Ag2AuSbS3 (space group Cc, no. 9)
functional: r2SCAN+rVV10
V/N: 22.3 A^3/atom